Calculated properties

Crystal & Space group & Case & Functional & Result \\
\hline
cubic MgPdAuZn & F-43m & (110) facet, 6.6 Å film & r2SCAN & work function 4.36 eV \\
orthorhombic Sc5Si2Bi & Fmmm & neutral Sc_Bi center, 32-atom cell & r2SCAN & density of states within about 0.4 eV of the Fermi level 1.074 states/eV per atom \\